Computed values

compound	space group	functional	result
KAg9Al2	No. 141	DFT-r2SCAN	density 7.64 g/cm³; energy above competing phases 49 meV/atom; cohesive energy 2.83 eV/atom; states at Fermi level 0.36 per eV per atom
rubidium trisulfide (Rb2S3)	No. 36	r²SCAN+rVV10	bulk modulus 19 GPa
K2Cu(SeO4)2·6H2O	P21/c	r²SCAN+U+rVV10	shear modulus 11 GPa; Young's modulus 28 GPa
CsLuCdTe3	No. 63	an optimally tuned hybrid (PBE-based)	tuned share of exact exchange at short range 38.5 %; spread of the Wannier function that it's tuned on 3.16 Å²